Computed values

r²SCAN+DMFT at 600 K with a fixed double counting gives tetragonal FeV2O4 (double counting: fixed, kelvin: 600) a magnetic-ion character at the poorer band edge in DMFT, set to 0 if gapless or if a wide band determines the gap of 0.00 %.
r²SCAN predicts that Ni2Pt3 (space group P4/m, tetragonal) has a net magnetic moment μ of 0.57 μ_B/atom.
r²SCAN gives Hf5TiN5 (space group C2/m) a volumetric mass density of 12.45 g/cc, a decomposition energy ΔE_d (compound minus competing phases) of 71 meV per atom, a cohesion energy of 7.22 eV per atom and a total DOS at the Fermi energy of 0.34 per eV per atom.
r²SCAN gives CuFeO(AsO4) (space group Pnnm, orthorhombic) a volumetric mass density of 4.28 g/cc, a decomposition energy ΔE_d (compound minus competing phases) of -13 meV per atom and a cohesion energy of 4.52 eV per atom.